B2 PdMn (Pm-3m)
functional: RPBE
energy of formation: -0.4 eV per atom

MgZn2S3 (Pmm2)
functional: SevenNet-0 (machine-learned potential)
energy of formation: -1.0 eV per atom

Ge2ZrSiO6 (Amm2)
functional: MACE-MPA-0 (machine-learned potential)
energy of formation: -2.3 eV per atom

TaP2 (C2/m)
functional: SevenNet-0 (machine-learned potential)
energy of formation: -0.7 eV per atom

Hf3Nb2Al3 (P6_3/mcm)
functional: GGA-PBE
remark: doubtful: it includes the strain energy of another functional's geometry
energy of formation: -0.3 eV per atom

cubic HfO2 (Fm-3m)
functional: GGA-PBEsol
energy of formation: -3.5 eV per atom
expt.: HfO2 (phase not stated): formation enthalpy -1114 kJ/mol (298 K)

In3P2As (Imm2)
functional: GGA-PBEsol
remark: doubtful: it includes the strain energy of another functional's geometry
energy of formation: -0.2 eV per atom

HfTiNbN3 (Cmcm)
functional: GGA-PBEsol
energy of formation: -1.7 eV per atom